DFT results

triclinic ZnGa2SSe3 (P1) was studied in MS-B86bl, where its electron effective mass equals 0.18 m0.
Within PBEsol, tetragonal ScTaO4 (I41/a) is found to have an electron effective mass of 1.62 m0.
monoclinic NaLiHg2I6 (Cm) was studied in r2SCAN, where its electron effective mass equals 0.34 m0.
Cd3PbSTe3 (P3m1) was studied in r2SCAN, where its electron effective mass equals 0.28 m0.
Within LDA, cubic perovskite CsMgCl3 is found to have an electron effective mass of 0.33 m0.
Within vdW-DF3-opt1, tetragonal AgAlTe2 (P42/m) is found to have an electron effective mass of 0.69 m0.
CaMgSe2 (P4/mmm) was studied in vdW-DF-C09, where its electron effective mass equals 0.27 m0.
ScVO4 (P2/c) was studied in LDA, where its electron effective mass equals 3.20 m0.
Within HSE06+D3(BJ), trigonal ZnGa2SnO6 (P-3m1) is found to have an electron effective mass of 0.32 m0.
Within vdW-DF3-opt1, tetragonal CdSn4S5 (I4) (remark: doubtful: the gap is so narrow that the bands may be inverted) is found to have an electron effective mass of 0.22 m0.
Within vdW-DF2, hexagonal BaCdOPo (P63mc) is found to have an electron effective mass of 0.08 m0.
orthorhombic BaAlGaSe4 (Ama2) was studied in r2SCAN, where its electron effective mass equals 0.46 m0.